{"compound": "LuIn3O4F4", "space_group": "P1, #1", "method": "r2SCAN meta-GGA", "avg. distance from Lu to its 7 NNs [Å]": 2.239}